DFT results

| formula | space group | system | method | remark | result |
|---|---|---|---|---|---|
| Mo(PF3) on tetragonal MoSi2(112) with Si termination | - | - | optB88-vdW//rev-vdW-DF2 | the same calculation in rev-vdW-DF2 missed its lab check | formation energy w.r.t. Mo(s) + HF(g) + PH3(g) + H2(g) -2.44 eV |
| In-site Al with added H close to the a-HfO2/a-In3GaZn2O8 interface | - | z = 1.5 Å into amorphous In3GaZn2O8, with z = 0 at interface 1 | HSE06 | one site in one model; the passivant doesn't stay bonded at the defect; its depth differs with its charge; not checked against measurements | passivation reaction energy referenced to H2 molecules, with the Fermi level at mid-gap of amorphous In3GaZn2O8 (negative = exothermic) -2.04 eV |
| Rh | Fm-3m | free-standing (111) nanofilm (thickness 1.76 nm), slab of 8 atomic layers, ordered O adlayer (8 atoms/nm²) on the top surface, 300 K, transport along [1-21] | RPBE on rescaled r2SCAN geometries | not checked against measurements; functionals differ widely on its moments | width-normalized ballistic conductance at ΔE_F = -0.2 eV 37.0 G₀/nm; width-normalized ballistic conductance at ΔE_F = -0.1 eV 35.6 G₀/nm; width-normalized ballistic conductance at ΔE_F = +0.1 eV 34.3 G₀/nm; width-normalized ballistic conductance at ΔE_F = +0.2 eV 33.4 G₀/nm |
| surface formed by adsorbing HBr on bare InP(110) at an areal density of 4.1 nm⁻² | - | removal of one surface atom as PBr3(g), 1.47 nm² surface cell | r2SCAN+rVV10 | not checked against measurements; an upper bound | E_rem, lowest value among the sites found, any ligands sourced from the surface 6.27 eV |
| adsorbate-free (111) surface of CoSi2 with Si/Co/Si as its top three atomic layers | - | surface Si atom (bonded to 3 Co, and to N of the adsorbate; 0.2 Å above the adsorbate-free surface's top heavy atom) beside intact adsorbed Ta(NMe2)5, at a coverage of 0.91/nm² | r2SCAN on r2SCAN+rVV10 geometries | at best metastable, as a reacted form is lower | initial-state Bader charge of Si (no core hole) 0.91 e; final-state Bader charge of Si, including the core-hole charge 0.11 e |
| wurtzite GaN | - | S_N | HSE06 | a further charge may be stable; this method missed its lab check | highest stable charge state 1 e; lower end of the stable charge-state range 0.00 e |
| gaseous GaS⁺ | - | cation of: gallium monosulfide | ωB97M-V//ωB97X-D3(BJ) | - | multiplicity of the most stable spin state 3 |
| gaseous Ir(SiH2Cl)(acac)Cl | - | acac: acetylacetonate | ωB97X-D3(BJ) | - | magnitude of the dipole moment 5.79 D |
| SiH2Br2 adsorbed on Mo(110) | - | - | detailed balance with unit sticking on RPBE//rev-vdW-DF2 | the same calculation in rev-vdW-DF2 missed its lab check on binding energies; some starts fell apart, so it may be short-lived | log10 of the desorption rate constant in s⁻¹ at 200 °C -0.5; log10 of the desorption rate constant in s⁻¹ at 300 °C 2.5; log10 of the desorption rate constant in s⁻¹ at 400 °C 4.5 |
| a-Si3N4 with an areal density of 4.3 per nm² for NH2 and 4.3 per nm² for NH | - | reaction N-H* + Hf(NEtMe)4 → N-Hf(NEtMe)3* + HNEtMe (Hf(NEtMe)4 = tetrakis(ethylmethylamido)hafnium) at a full inhibitor layer of acetic acid (bound by AcOH + NH2* → C2H3O2* + NH3; 4.3 per nm²), 1.16 nm² supercell | r2SCAN+rVV10 | not checked against measurements; crowded by its periodic images; its edge-sharing tetrahedra may be unusually reactive; one patch of a glass that a learned potential made; the slab has a lower form | energy barrier with respect to the adsorbed state 1.84 eV |
| amorphous InGaZnO4 of low density (5.24 g/cm³) | - | In atom (bonded to 5 O; 2.24 Å from the defect) at an O vacancy (charge +2; the missing O was bonded to 1 In, 1 Ga and 1 Zn; nearest metals In at 2.2 Å, Zn at 2.7 Å, Ga at 2.8 Å, Zn at 3.0 Å and Zn at 3.2 Å) | r2SCAN | such values missed their lab check, which had only other elements; a learned potential made the glass | C_Q(¹¹⁵In) 328 MHz; EFG asymmetry parameter η 0.16 |
| NH2NH* dissociation to NH2N* + H* on the HfN(100) surface exposing both Hf and N | - | - | harmonic transition-state theory on optB88-vdW//rev-vdW-DF2 | the same calculation in rev-vdW-DF2 missed its lab check on barriers; the program warned about an electronic state | log₁₀ of the forward rate constant k_f (s⁻¹) at 200 °C -5.3; log₁₀ of the forward rate constant k_f (s⁻¹) at 300 °C -2.2; log₁₀ of the forward rate constant k_f (s⁻¹) at 400 °C 0.0; log10 of the site-normalized backward rate constant in s⁻¹ at unit coverages, 300 °C 1.1 |
| gaseous Ni(MeCp) | - | name: (methylcyclopentadienyl)nickel | B2GP-PLYP-D3(BJ)//ωB97X-D3(BJ) | - | vertical ionization energy 7.16 eV |
| amorphous oxide with a metal composition of In:Ga:Zn = 1:1:2 | - | O atom (of a hydroxyl; neighbours Ga at 1.97 Å (which has 5 O), Zn at 2.10 Å (4 O), Zn at 2.21 Å (4 O); H at 0.971 Å; 0.97 Å from the defect) at interstitial H (charge +1; as a hydroxyl; nearest metals Ga at 2.3 Å, Zn at 2.4 Å, Zn at 2.5 Å, Zn at 2.6 Å and In at 3.1 Å) | r2SCAN | not checked against measurements; a learned potential made the glass; without the cell's charged background, about 0.2 eV higher per unit of positive charge; with the core hole its sign may differ | initial-state ΔBE(O 1s) vs. the O mean in the defect-free film 1.44 eV; initial-state O 1s core-level binding energy shift relative to the same atom in the defect-free structure 2.12 eV |
| hydroxylated monoclinic HfO2(-111) with 2.3 terminal and 2.3 bridging OH/nm² | - | reaction O-H* + O-ZnEt* → (O)2Zn* + C2H6 (later ligand exchange; following O-H* + ZnEt2 → O-ZnEt* + C2H6; the grafted Zn is bonded to one O and one OH of the surface), 1.31 nm² surface cell | ωB97M-V//r2SCAN+rVV10 | r2SCAN+rVV10 missed its lab check on barriers | E_a 1.95 eV; barrier for the back reaction of the adsorbed products 0.99 eV |
| bare C54 TiSi2(001) surface | - | reaction MoO2Cl2 → MoOCl2* + O* at a full inhibitor layer of ethanol (bound by EtOH → C2H5O* + H*; 5.1 per nm²), 1.57 nm² supercell | r2SCAN+rVV10 | not checked against measurements; the inhibitors move aside, over an unknown barrier; the slab has a lower form | reaction energy to the adsorbed products, relative to the separated reactants -2.13 eV |